{"formula": "In2Al2PAs3", "sg": "Cmmm", "case": "at 4 GPa", "xc": "r²SCAN", "longest In bond length in the first coordination shell [Å]": 2.711, "volumetric strain [%]": -4.221}
{"formula": "monoclinic InTaO4", "case": "uniaxial strain ε = -1% along [100]", "xc": "GGA-PBEsol", "longest In bond length in the first coordination shell [Å]": 2.224, "mean transverse strain ε_trans [%]": 0.397}
{"formula": "In3Al2N4As", "sg": "Imm2", "case": "-0.8% biaxial strain parallel to (001)", "xc": "r²SCAN", "longest In bond length in the first coordination shell [Å]": 2.200, "out-of-plane strain ε_⊥ for the (001) orientation [%]": 0.995}
{"formula": "In2HfSiO7", "sg": "Cm", "case": "uniaxial strain ε = +1.6% along [001]", "xc": "HSE", "longest In bond length in the first coordination shell [Å]": 2.519, "mean transverse strain ε_trans [%]": -0.504}
{"formula": "Co6Fe3Al2In", "sg": "Immm", "case": "uniaxial strain ε = -1.5% along [100]", "xc": "GGA-PBEsol", "longest In bond length in the first coordination shell [Å]": 2.905, "mean transverse strain ε_trans [%]": 0.463}
{"formula": "Cu2In2S3Te", "sg": "C2", "case": "at 1 gigapascals", "xc": "HSE", "longest In bond length in the first coordination shell [Å]": 2.734, "volumetric strain [%]": -2.057}
{"formula": "InSbF6", "sg": "C2/m", "case": "uniaxial strain ε = +1.5% along [100]", "xc": "HSE", "longest In bond length in the first coordination shell [Å]": 2.089, "mean transverse strain ε_trans [%]": 0.112}
{"formula": "InGaB2As4", "sg": "P1", "case": "+1.5% biaxial strain parallel to (001)", "xc": "r²SCAN", "longest In bond length in the first coordination shell [Å]": 2.564, "out-of-plane strain ε_⊥ for the (001) orientation [%]": -1.311}
{"formula": "Ni5In2", "sg": "Cccm", "xc": "r²SCAN", "longest In bond length in the first coordination shell [Å]": 2.748}
{"formula": "Rh2Al3In3", "sg": "Pmc21", "case": "at 6 gigapascals", "xc": "r²SCAN", "longest In bond length in the first coordination shell [Å]": 3.349, "volumetric strain [%]": -4.994}
{"formula": "Cs2InSb", "sg": "P21/m", "case": "uniaxial strain ε = -1% along [010]", "xc": "HSE", "longest In bond length in the first coordination shell [Å]": 2.917, "mean transverse strain ε_trans [%]": 0.229}
{"formula": "Hf3InO", "sg": "Cmcm", "case": "+3% biaxial strain in the (001) plane", "xc": "r²SCAN", "longest In bond length in the first coordination shell [Å]": 3.361, "out-of-plane strain ε_⊥ for the (001) orientation [%]": -3.202}